Calculated properties

Sc2 Zn2 Zr3 (R3m) | SevenNet-l3i5 (machine-learned potential) | softest optical mode frequency at q = 0 (negative if unstable) 47.84 cm^-1
FrMnBr3 (P63/mmc) | HSE06 (remark: not the ground state) | calculated largest energy gap near the Fermi level 3.825 eV | calculated energy gap between occupied and unoccupied states 3.825 eV | max. atomic spin moment ms 4.651 Bohr magnetons